| crystal | case | theory | remark | electronic density of states near the Fermi level (within about 0.4 eV) [states/eV per atom] |
|---|---|---|---|---|
| orthorhombic copper germanium selenide | substitutional silicon on the copper site (Si<sub>Cu</sub>), 1 out of 10 | r2SCAN+D3(BJ)+SOC | doubtful: the average over energy may be far from the value at the Fermi level itself, and can even change the other way | 0.176 |